Calculated properties

r2SCAN-D4/SMD//B3LYP-D4 run on aqueous-phase Ge–H bond breaking induced by OH⁻ in the GeH(SiH3)F–H cluster representing SiGe, explicit solvation by 3 further H2O, 1 mol dm⁻³ etchant, by an associative mechanism (remark: this method missed its lab check; no saddle was found, so a constrained structure stands in for it; in ωB97M-V/SMD it lies below a neighboring minimum, so is no barrier from that side) finished: ΔG(isolated reactants → transition state 2) for cleavage of the Ge–H bond at 25 °C = 78.7 kJ mol⁻¹
LC-ωPBE-D3(BJ)/SMD//B3LYP-D4 run on the aqueous cleavage of the Si-Si bond of SiH2(SiH3)-SiH3 (a cluster model of silicon) by F⁻, 3 further explicit waters, etchant at 1 mol/L, associative path (remark: this method missed its lab check; no saddle was found, so a constrained structure stands in for it) finished: relative Gibbs energy of TS2 (Si-Si cleavage, 25 °C, separated reactants = 0) = 122.0 kJ mol⁻¹
PBE0-D3(BJ)/SMD//B3LYP-D4 run on Si–O scission in SiH3-OH by H3PO4(aq), explicit solvation by 3 further H2O, 1 mol dm⁻³ etchant, by an associative mechanism (remark: this method missed its lab check; no saddle was found, so a constrained structure stands in for it) finished: ΔG(isolated reactants → transition state 2) for cleavage of the Si–O bond at 25 °C = 31.0 kJ mol⁻¹
ωB97M-V/C-PCM//B3LYP-D4 run on Si(OSiH3)(OH)2–CH3 + H3O⁺(aq) (Si–C acid hydrolysis, low-k OSG cluster model), 1 M etchant, +3 explicit H2O, dissociative route (remark: this method missed its lab check; no saddle was found, so a constrained structure stands in for it; in ωB97M-V/SMD it lies below a neighboring minimum, so is no barrier from that side; probably too high, as the hydronium must stay beside the bond) finished: ΔG‡ of TS2 (Si–O bond making with H transfer, 25 °C) measured from the separated reactants = 147.4 kJ mol⁻¹
LC-ωPBE-D3(BJ)/SMD//B3LYP-D4 run on cleavage of the Si-N bond in Si(NHSiH3)2(OH)-NHSiH3 (Si3N4 cluster model) by aqueous HF in the presence of HCl, 3 more waters included explicitly, 1 mol dm⁻³ etchant with its components already associated, proceeds associatively (remark: this method missed its lab check; in ωB97M-V/SMD it lies below a neighboring minimum, so is no barrier from that side) finished: Gibbs free energy of the second transition state (H transfer) relative to the separated reactants at 25 °C = -14.1 kJ mol⁻¹
LC-ωPBE-D3(BJ)/SMD//B3LYP-D4 run on wet chemical oxidation of the Si-Si bond in silicon (cluster model SiF3-SiH3) by aqueous HO2⁻, 3 additional explicit water molecules, 1 M etchant, stepwise oxidation (remark: this method missed its lab check; in ωB97M-V/SMD it lies below a neighboring minimum, so is no barrier from that side) finished: free energy of the second transition state (2 hydrogen transfers) with respect to the isolated reactants at 25 °C = 4.0 kJ mol⁻¹, G_rel of the 4th TS (Si–O bond-breaking step, 25 °C, separated reactants as reference) = -28.7 kJ mol⁻¹
r2SCAN-D4/SMD//B3LYP-D4 run on the aqueous cleavage of the Si-N bond of Si(NH2)2-NH in the ring Si(NH2)2NH(SiH2NH)2 (a cluster model of silicon nitride) by H3PO4, 3 further explicit waters, etchant at 1 mol/L, associative path (remark: this method missed its lab check; in ωB97M-V/SMD it lies below a neighboring minimum, so is no barrier from that side) finished: Gibbs free energy of the second transition state (H transfer) relative to the separated reactants at 25 °C = -30.1 kJ mol⁻¹
ωB97M-V/SMD//B3LYP-D4 run on aqueous-phase scission of the germanium–silicon bond in Ge(GeH3)(SiH3)(OH)-SiH3 (a molecular model for SiGe) by the OH⁻ ion, explicit solvation by 3 further H2O, 1 mol dm⁻³ etchant, by an associative mechanism (remark: this method missed its lab check; no saddle was found, so a constrained structure stands in for it) finished: ΔG(isolated reactants → transition state 2) for cleavage of the Ge–Si bond at 25 °C = 78.5 kJ mol⁻¹
ωB97M-V/C-PCM//B3LYP-D4 run on Si–C bond cleavage by aqueous F⁻ in the low-k organosilicate cluster model SiF3-CH3, 1 further explicit water, etchant at 1 mol/L, associative path (remark: this method missed its lab check; the vibrations don't confirm a saddle; with so few waters the separated reactants lie too high, so the etchant seems too reactive) finished: Gibbs energy at 25 °C of the second transition state, where the silicon–oxygen bond forms, referenced to infinitely separated reactants = -14.6 kJ mol⁻¹
PBE0-D3(BJ)/SMD//B3LYP-D4 run on aqueous-phase scission of the silicon–oxygen bond in Si(OH)2F-OSi(OH)3 (a molecular model for SiO2) by the HF2⁻ ion, explicit solvation by 3 further H2O, 1 mol dm⁻³ etchant, by an associative mechanism (remark: this method missed its lab check; in ωB97M-V/SMD it lies below a neighboring minimum, so is no barrier from that side) finished: Gibbs free energy of the second transition state (H transfer) relative to the separated reactants at 25 °C = 19.8 kJ mol⁻¹
ωB97M-V/SMD//B3LYP-D4 run on the aqueous cleavage of the Ge-O bond of Ge(OH)2F-OGe(OH)3 (a cluster model of GeO2) by water, 3 further explicit waters, in pure water, associative path (remark: this method missed its lab check; in ωB97M-V/SMD it lies below a neighboring minimum, so is no barrier from that side) finished: Gibbs free energy of the second transition state (H transfer) relative to the separated reactants at 25 °C = -0.7 kJ mol⁻¹
LC-ωPBE-D3(BJ)/SMD//B3LYP-D4 run on oxidation of the Ge–Si bond in the SiGe cluster model Ge(SiH3)(OH)2-SiH3 by HO2⁻ in water, 1 further explicit water, etchant at 1 mol/L, multistep oxidation (remark: this method missed its lab check; no saddle was found, so a constrained structure stands in for it; with so few waters the separated reactants lie too high, so the etchant seems too reactive) finished: ΔG(isolated reactants → transition state 2) for cleavage of the Ge–Si bond at 25 °C = 19.9 kJ mol⁻¹
r2SCAN-D4/SMD//B3LYP-D4 run on aqueous cleavage of the Si-O bond of SiF-O at a corner of the cube Si8O12, whose other corners bear H (a cluster model of SiO2) by water, 3 additional explicit water molecules, pure water, associative mechanism (remark: this method missed its lab check; in ωB97M-V/SMD it lies below a neighboring minimum, so is no barrier from that side) finished: Gibbs free energy of the second transition state (H transfer) relative to the separated reactants at 25 °C = 18.8 kJ mol⁻¹
ωB97M-V/C-PCM//B3LYP-D4 run on aqueous cleavage of the Si-O bond of Si(OH)2-O in the ring Si(OH)2O(Si(OH)2O) (a cluster model of strained SiO2) by HF, explicit solvation by 3 further H2O, 1 mol dm⁻³ etchant, by an associative mechanism (remark: this method missed its lab check; in ωB97M-V/SMD it lies below a neighboring minimum, so is no barrier from that side) finished: G(TS2) − G(separated reactants) for Si–O bond breaking with H transfer at 25 °C = -28.8 kJ mol⁻¹
LC-ωPBE-D3(BJ)/SMD//B3LYP-D4 run on splitting of the Si–Si bond of the SiGe model cluster SiH(GeH3)2-SiH3 on reaction with the F⁻ anion under aqueous conditions, explicit solvation by 3 further H2O, 1 mol dm⁻³ etchant, by an associative mechanism (remark: this method missed its lab check; no saddle was found, so a constrained structure stands in for it) finished: relative Gibbs energy of TS2 (Si-Si cleavage, 25 °C, separated reactants = 0) = 124.3 kJ mol⁻¹
r2SCAN-D4/SMD//B3LYP-D4 run on aqueous-phase HCl attack that cleaves the Ga–O bond of the Ga-silicate model cluster Ga(OH)2(H2O)-OSi(OH)3, 1 M pre-complexed etchant, +3 explicit H2O, new metal-ligand bond forms first (remark: this method missed its lab check; in ωB97M-V/SMD it lies below a neighboring minimum, so is no barrier from that side; includes the metal's uptake of water; the metal may hold too few waters; forms with a further bridge, which can be much lower, were left out) finished: Gibbs free energy of the second transition state (H transfer) relative to the separated reactants at 25 °C = -34.8 kJ mol⁻¹
ωB97M-V/C-PCM//B3LYP-D4 run on the aqueous cleavage of the Si-Ge bond of SiH2(OH)-Ge(SiH3)3 (a cluster model of SiGe) by HF2⁻, 3 further explicit waters, etchant at 1 mol/L, associative path (remark: this method missed its lab check; in ωB97M-V/SMD it lies below a neighboring minimum, so is no barrier from that side; the vibrations don't confirm a saddle) finished: ΔG(isolated reactants → transition state 2) for cleavage of the Si–Ge bond at 25 °C = 22.8 kJ mol⁻¹
ωB97M-V/SMD//B3LYP-D4 run on aqueous-phase Sn–O bond scission by HF + H3O⁺ in the SnO2 model cluster Sn(OH)2F-OSn(OH)3, 1 M pre-complexed etchant, +3 explicit H2O, new metal-ligand bond forms first (remark: this method missed its lab check; in ωB97M-V/SMD it lies below a neighboring minimum, so is no barrier from that side; includes the metal's uptake of water; the metal may hold too few waters; forms with a further bridge, which can be much lower, were left out) finished: free energy of the second transition state (2 hydrogen transfers) with respect to the isolated reactants at 25 °C = -105.6 kJ mol⁻¹
ωB97M-V/SMD//B3LYP-D4 run on aqueous-phase scission of the silicon–oxygen bond in Si(OH)3-OSiH3 (a molecular model for SiO2) by HF, explicit solvation by 4 further H2O, 1 mol dm⁻³ etchant, by an associative mechanism (remark: this method missed its lab check; in ωB97M-V/SMD it lies below a neighboring minimum, so is no barrier from that side) finished: Gibbs free energy of the second transition state (H transfer) relative to the separated reactants at 25 °C = 39.7 kJ mol⁻¹, Gibbs free energy change from the isolated reactants to transition state 3 (silicon–oxygen bond scission) at 25 °C = 38.3 kJ mol⁻¹
r2SCAN-D4/SMD//B3LYP-D4 run on H3PO4-promoted Si–N hydrolysis of the silicon nitride model cluster Si(NHSiH3)(NH2)2-NH2 in water, explicit solvation by 3 further H2O, 1 mol dm⁻³ etchant, by an associative mechanism (remark: this method missed its lab check; in ωB97M-V/SMD it lies below a neighboring minimum, so is no barrier from that side) finished: free energy of the second transition state (2 hydrogen transfers) with respect to the isolated reactants at 25 °C = -37.3 kJ mol⁻¹
ωB97M-V/SMD//B3LYP-D4 run on the aqueous cleavage of the Si-N bond of Si(NH2)3-N(SiH3)2 (a cluster model of silicon nitride) by water, 3 further explicit waters, in pure water, associative path (remark: this method missed its lab check; in ωB97M-V/SMD it lies below a neighboring minimum, so is no barrier from that side) finished: Gibbs free energy of the second transition state (H transfer) relative to the separated reactants at 25 °C = 52.7 kJ mol⁻¹
LC-ωPBE-D3(BJ)/SMD//B3LYP-D4 run on HF-mediated B–F bond scission of [B(OH)F2-F]⁻ by water in aqueous medium, 1 M etchant, +3 explicit H2O, dissociative route (remark: this method missed its lab check; no saddle was found, so a constrained structure stands in for it) finished: Gibbs energy at 25 °C of the second transition state, where the boron–oxygen bond forms, referenced to infinitely separated reactants = 91.4 kJ mol⁻¹
ωB97M-V/SMD//B3LYP-D4 run on aqueous HF + HCl etch step that breaks the Si-O bond of the SiO2 model cluster Si(OSiH3)(OH)2-OSiH3, 3 more waters included explicitly, 1 mol dm⁻³ etchant with its components already associated, proceeds associatively (remark: this method missed its lab check; in ωB97M-V/SMD it lies below a neighboring minimum, so is no barrier from that side) finished: Gibbs free energy of the second transition state (H transfer) relative to the separated reactants at 25 °C = 38.6 kJ mol⁻¹, free energy of the H-transfer transition state TS3 relative to the isolated reactants at 25 °C = 36.8 kJ mol⁻¹
PBE0-D3(BJ)/SMD//B3LYP-D4 run on aqueous cleavage of the B-O bond of [B(OH)F2-OSiH3]⁻ (a cluster model of borosilicate glass) by H3PO4, 1 M etchant, +3 explicit H2O, dissociative route (remark: this method missed its lab check; no saddle was found, so a constrained structure stands in for it) finished: Gibbs energy at 25 °C of the second transition state, where the boron–oxygen bond forms, referenced to infinitely separated reactants = 52.1 kJ mol⁻¹
PBE0-D3(BJ)/SMD//B3LYP-D4 run on H3PO4-assisted hydrolysis of the B–N bond in the SiBN cluster model B(OH)2-NHSiH3 in aqueous solution, explicit solvation by 3 further H2O, 1 mol dm⁻³ etchant, by an associative mechanism (remark: this method missed its lab check; in ωB97M-V/SMD it lies below a neighboring minimum, so is no barrier from that side) finished: Gibbs free energy of the second transition state (H transfer) relative to the separated reactants at 25 °C = 13.1 kJ mol⁻¹
PBE0-D3(BJ)/SMD//B3LYP-D4 run on the aqueous cleavage of the Sn-O bond of Sn(OH)3-OSi(OH)3 (a cluster model of a silicate of Sn) by HF with H3O⁺, 3 further explicit waters, etchant at 1 mol/L, its parts already together, a path on which the metal first binds the new group (remark: this method missed its lab check; in ωB97M-V/SMD it lies below a neighboring minimum, so is no barrier from that side; includes the metal's uptake of water; the metal may hold too few waters; forms with a further bridge, which can be much lower, were left out) finished: free energy of the second transition state (2 hydrogen transfers) with respect to the isolated reactants at 25 °C = -55.7 kJ mol⁻¹
ωB97M-V/C-PCM//B3LYP-D4 run on acid hydrolysis of the Si–N bond in the silicon nitride cluster model Si(NHSiH3)2(NH2)-NH2 by H3O⁺ in aqueous solution, explicit solvation by 3 further H2O, 1 mol dm⁻³ etchant, by an associative mechanism (remark: this method missed its lab check; in ωB97M-V/SMD it lies below a neighboring minimum, so is no barrier from that side) finished: Gibbs free energy of the second transition state (H transfer) relative to the separated reactants at 25 °C = -1.1 kJ mol⁻¹
ωB97M-V/C-PCM//B3LYP-D4 run on aqueous cleavage of the Si-C bond of Si(OH)3-CH2OH (a cluster model of a low-k film, as made or after a plasma) by acid hydrolysis with H3O⁺, 1 M etchant, +3 explicit H2O, dissociative route (remark: this method missed its lab check; no saddle was found, so a constrained structure stands in for it; probably too high, as the hydronium must stay beside the bond) finished: ΔG‡ of TS2 (Si–O bond making with H transfer, 25 °C) measured from the separated reactants = 125.3 kJ mol⁻¹
ωB97M-V/C-PCM//B3LYP-D4 run on the aqueous cleavage of the Si-Si bond of Si(SiH3)F2-SiH3 (a cluster model of silicon) by HF2⁻ with NH4⁺, 3 further explicit waters, etchant at 1 mol/L, its parts already together, associative path (remark: this method missed its lab check; no saddle was found, so a constrained structure stands in for it) finished: relative Gibbs energy of TS2 (Si-Si cleavage, 25 °C, separated reactants = 0) = 70.4 kJ mol⁻¹, Gibbs free energy of TS3 (Si–F bond formation with H transfer) relative to the separated reactants at 25 °C = 69.3 kJ mol⁻¹
ωB97M-V/C-PCM//B3LYP-D4 run on the aqueous oxidation of the Ge-Ge bond of Ge(GeH3)F2-GeH3 (a cluster model of germanium) by HO2⁻, 3 further explicit waters, etchant at 1 mol/L, multistep oxidation (remark: this method missed its lab check; probably too high, as this functional overestimates saddles with a long O-O bond) finished: Gibbs free energy of TS2 (Ge–O formation, Ge–Ge and O–O cleavage, H transfer) relative to the separated reactants at 25 °C = 45.2 kJ mol⁻¹